First-principles data

Within r2SCAN, AgPd3S4 (space group Cmmm) is found to have a density of 5.83 g/cc, an energy relative to the most stable decomposition products of 32 meV atom⁻¹, a cohesive energy of 3.72 eV per atom and a DOS at E_F of 0.24 per eV per atom.
Ba1 C1 N2 (space group R-3m, #166) was studied in r2SCAN+rVV10, where its density equals 3.65 g/cc, its energy relative to the most stable decomposition products equals 40 meV atom⁻¹ and its cohesive energy equals 5.83 eV per atom. When Ba1 C1 N2 (orthorhombic, Pn21a or Pnma) is measured, the density is 3.11 g/cm³ (single crystal, X-ray density, X-ray diffraction).
The (210) face of Ge3 Os8 Ti5 (space group Pm-3m, #221) was studied in r2SCAN (remark: may be polar), where its surface energy σ equals 2.96 J/m².
Within r2SCAN+rVV10, the (110) surface of Tl3GaTe4 (space group I-42m) is found to have a surface energy σ of 0.32 J/m².
Within r2SCAN, Co1 Ni2 Os1 Pt4 Rh2 (space group P4mm, #99) is found to have a ΔE_f of -0.10 eV per atom.
Within derived from HSE06, and from the study of self-trapping (r2SCAN+rVV10, with the carrier's self-interaction removed), with any spin-orbit correction, NaAgAl2(CO3)2(OH)4 (space group C2/m, #12) is found to have a theoretical band gap (including any spin-orbit correction) minus the self-trapped hole level depth of 2.95 eV.
The (01-15) face of Ge2 S1 Se1 (space group R3m, #160) was studied in r2SCAN+rVV10, where its surface energy σ equals 0.34 J/m².
GdNbO4 (space group I41/amd) was studied in r2SCAN, where its average volume per atom equals 15.0 Å3/atom.
Within r2SCAN, F2 Te3 Th2 (space group R3m, #160) is found to have a density of 7.58 g/cc, an energy relative to the most stable decomposition products of 19 meV atom⁻¹ and a cohesive energy of 5.41 eV per atom.
MgPdTeO6 (space group P-31c) was studied in DD-RSH-CAM with spin-orbit coupling, where its theoretical band gap equals 4.77 eV.
Within r2SCAN, TlSc5S6 (space group P-3m1) is found to have a density of 4.33 g/cc, a cohesive energy of 5.27 eV per atom and a DOS at E_F of 0.407 per eV per atom.
Li1 O12 Ti2 V3 (space group Cmcm, #63) was studied in PBEsol, where its bulk elastic modulus equals 36 GPa.
Within r2SCANh, Cu6Cd6Al6GeS17 (space group Cm) is found to have a theoretical band gap of 0.89 eV.
Co1 Cu1 Ni2 Te8 (space group P-3m1, #164) was studied in r2SCAN+rVV10, where its ΔE_f equals -0.16 eV per atom.
Ga1 In2 N3 (space group Cm, #8) was studied in r2SCAN, where its bulk elastic modulus equals 157 GPa.
Al3 B1 O6 (space group P21/m, #11) was studied in r2SCAN, where its ΔE_f equals -3.10 eV per atom.
Within r2SCAN with spin-orbit coupling, Ga2 Te3 (space group P42/mnm, #136) is found to have a VB-edge spin splitting Δ_v from r2SCAN of 0.000 meV, a r2SCAN k-linear spin-splitting coefficient at the VBM of 0.00 eV Å, a Rashba character of the spin texture around the valence band maximum in r²SCAN of 0.00 %, a CBM spin splitting (r2SCAN) of 0.000 meV and a linear-in-k spin-splitting parameter of the conduction band edge from r²SCAN of 0.00 eV Å.
Be2 Cd1 Mg1 Te4 (space group Pc, #7) was studied in HSE06, where its theoretical smallest direct gap equals 2.84 eV.
Within r2SCAN+U, Ca5V3O13 (space group P-1) is found to have a maximum atomic magnetic moment μ_max of 0.87 Bohr magnetons, a net magnetization of 0.00 T and an energy advantage of parallel spin alignment over the best alternative arrangement of -5.8 meV per magnetic atom.
The (10-17) face of Cu3 Ga1 Mg2 (space group R-3m, #166) was studied in r2SCAN, where its work function Φ equals 4.04 eV.
Within r2SCAN+rVV10, Cs1 Sc3 Te5 (space group P21/m, #11) is found to have a density of 5.09 g/cc and a cohesive energy of 4.37 eV per atom.
Al6 La4 O16 Sr1 (space group Pm, #6) was studied in DD-r2SCANH with spin-orbit coupling, where its theoretical band gap equals 6.45 eV.
Within r2SCAN+U, Al1 Mn1 O6 Sm2 (space group P21/c, #14) is found to have a density of 7.14 g/cc and an energy relative to the most stable decomposition products of 31 meV atom⁻¹.
Within HSE06, monoclinic CuMnO2 is found to have a theoretical band gap of 2.03 eV.
The (01-114) face of C4 Hf2 Mo1 Ta1 (space group R-3m, #166) was studied in the study of adsorption in HSE06 (starting from r2SCAN's structures), where its hydrogen adsorption energy calculated with the HSE06 hybrid functional equals -1.15 eV.
Within r2SCAN, the (001) face of Al2 Ge2 Sr1 (space group I4/mmm, #139) (alt. termination) is found to have a surface energy σ of 0.97 J/m².
Within r2SCAN, Cu2 Ge1 Mg3 O6 (space group C2/m, #12) is found to have an average volume per atom of 10.6 Å3/atom.
The (110) face of Ge1 O4 Pb2 (space group P42/mbc, #135) was studied in r2SCAN, where its surface energy σ equals 0.32 J/m².
B8 F32 Gd1 Li1 Mg2 (space group P-1, #2) was studied in r2SCAN+rVV10, where its ΔE_f equals -3.32 eV per atom.
Within HSE06, Co1 F6 Mn1 Sn1 (space group R3, #146) is found to have a theoretical smallest direct gap of 4.91 eV, a density of 4.10 g/cc and an energy relative to the most stable decomposition products of 63 meV atom⁻¹.
Bi2 Ge1 O5 (space group Cmc21, #36) was studied in r2SCAN, where its ΔE_f equals -1.53 eV per atom.
Within r2SCAN, C1 Ge2 V2 (space group P63/mmc, #194) is found to have an area-weighted mean surface energy from the Wulff construction of 1.36 J/m², a Wulff area fraction of the main facet family of 57 %, a degree of flatness of the equilibrium particle shape of 1.01, a crystal elongation from the Wulff construction of 1, a sphericity of the Wulff shape of 0.88 and a formation energy of a 5 nm nanoparticle of -0.203 eV per atom.